compound	space group	system	functional	longest Bi–neighbour distance in the first coordination sphere [Å]
CuBiSe2 (copper bismuth selenide)	Pmmn, no. 59	+2.4% biaxial strain in the (010) plane	PBE+D3(BJ)	3.095